DFT results

- CaPa2Se6 in C2/m: r2SCAN+rVV10 shifted to the HSE06 gap theoretical E_onset − E_g 0.07 eV, absorption threshold for vertical transitions at α = 10 μm⁻¹ 2.55 eV, direct absorption coefficient at 589 nm 0.00 per μm, maximum theoretical PV efficiency for a 0.5-micrometer-thick absorber (direct absorption only) 14.3 %
- MnHgRbBr5 in C2/c, no. 15: r2SCAN+U+rVV10 shifted to the HSE06 gap theoretical E_onset − E_g 0.24 eV, absorption threshold for vertical transitions at α = 10 μm⁻¹ 3.15 eV, direct absorption coefficient at 589 nm 0.00 per μm, maximum theoretical PV efficiency for a 0.5-micrometer-thick absorber (direct absorption only) 7.8 %
- LiTlZnTe2 in C2/m: r2SCAN shifted to the HSE06 gap + SOC theoretical E_onset − E_g 0.26 eV, absorption threshold for vertical transitions at α = 10 μm⁻¹ 2.31 eV, direct absorption coefficient at 589 nm 4.9 per μm, maximum theoretical PV efficiency for a 0.5-micrometer-thick absorber (direct absorption only) 21.5 %
- VRbCl6 in C2/m, no. 12: r2SCAN+rVV10 shifted to the HSE06 gap theoretical E_onset − E_g 0.07 eV, absorption threshold for vertical transitions at α = 10 μm⁻¹ 2.03 eV, direct absorption coefficient at 589 nm 13 per μm, maximum theoretical PV efficiency for a 0.5-micrometer-thick absorber (direct absorption only) 25.3 %
- AlRb6As3 in P21/m, no. 11: r2SCAN+rVV10 shifted to the HSE06 gap theoretical E_onset − E_g 0.48 eV, absorption threshold for vertical transitions at α = 10 μm⁻¹ 2.07 eV, direct absorption coefficient at 589 nm 12 per μm, maximum theoretical PV efficiency for a 0.5-micrometer-thick absorber (direct absorption only) 19.9 %
- MgFrP in P4/nmm, no. 129: r2SCAN+rVV10 shifted to the HSE06 gap theoretical E_onset − E_g 0.06 eV, absorption threshold for vertical transitions at α = 10 μm⁻¹ 2.72 eV, direct absorption coefficient at 589 nm 2.1 per μm, maximum theoretical PV efficiency for a 0.5-micrometer-thick absorber (direct absorption only) 22.4 %
- PdMgBi2O6 in P21/c, no. 14: r2SCAN shifted to the HSE06 gap theoretical E_onset − E_g 0.24 eV, absorption threshold for vertical transitions at α = 10 μm⁻¹ 2.55 eV, direct absorption coefficient at 589 nm 0.00 per μm, maximum theoretical PV efficiency for a 0.5-micrometer-thick absorber (direct absorption only) 14.5 %
- AlPSe4 in C2/c, no. 15: r2SCAN+rVV10 shifted to the HSE06 gap theoretical E_onset − E_g 0.39 eV, absorption threshold for vertical transitions at α = 10 μm⁻¹ 3.41 eV, direct absorption coefficient at 589 nm 0.00 per μm, maximum theoretical PV efficiency for a 0.5-micrometer-thick absorber (direct absorption only) 9.2 %